* α-cristobalite silicon(IV) oxide, external pressure of 6 GPa: r2SCAN+rVV10 me* 0.47 m_0 [experiment: SiO2 (amorphous): electron mass = 0.5 m_e (film, tunnelling effective mass, thermally grown thin oxide, Fowler-Nordheim tunnelling)]